DFT results

r²SCAN+U+rVV10 gives GeW2O7 (P2_1, #4) a calculated band gap of 0.94 eV.
r²SCAN predicts that Ba2Al2Se5 (Aea2) has a magnetic moment of 0.00 μB/atom.
r²SCAN+rVV10 predicts that Mn2SBr2 (Cmcm, #63) has a calculated density of 3.88 g cm⁻³ and a cohesive energy Ec of 3.67 eV/atom.
r²SCAN gives Zn3Mo2N4 (R-3m, #166) a formation enthalpy of -0.29 eV/atom.
r²SCAN+rVV10 gives Bi2SnSe4 (R-3m, #166) a magnetic moment of 0.00 μB/atom.
r²SCAN gives ZnSi2O5 (P6/mmm) a calculated density of 2.44 g cm⁻³, an energy above the convex hull of competing phases of 283 meV/atom and a cohesive energy Ec of 5.53 eV/atom.
GGA-PBEsol gives Ni8Pt3Zn (P4/mmm) a G-modulus of 95 GPa and a Young's modulus E of 249 GPa.
r²SCAN+rVV10 predicts that NiSi2Sb (P3m1, #156) has a V/N of 19.0 Å³ per atom.
HSE predicts that MgNi4CrO7 (C2/m, #12) has a Heyd–Scuseria–Ernzerhof (HSE06) bulk modulus B of 176 GPa, a shear modulus calculated with the HSE06 hybrid functional of 101 GPa, an elastic modulus E at the HSE06 level of 254 GPa and a modulus of elasticity in the stiffest direction of 297 GPa.
r²SCAN+rVV10 gives SnOS (Pm) a formation enthalpy of -1.09 eV/atom.
HSE gives K8Os3TaNb4O24 (P4/mmm, #123) a calculated band gap of 1.31 eV.
r²SCAN gives Fe8Rh3Pd (P4/nmm) a V/N of 12.9 Å³ per atom.
r²SCAN+rVV10 predicts that CuZn2AlTe4 (I-42m, #121) has a V/N of 27.6 Å³ per atom.
r²SCAN+rVV10 predicts that LaNbSe4 (P2/c) has a magnetic moment of 0.00 μB/atom.
r²SCAN+U gives Cs2MnF5 (P4/mmm) a formation enthalpy of -3.01 eV/atom.
r²SCAN+DMFT at 600 K, paramagnetic gives AlMo2(BO3)3 (P321) a maximum root-mean-square z component of the instantaneous local moment in DMFT of 3.00 Bohr magnetons, a largest long-lived local moment along one axis in paramagnetic DMFT of 2.86 Bohr magnetons and a calculated energy gap of the paramagnetic state from dynamical mean-field theory of 2.3 eV.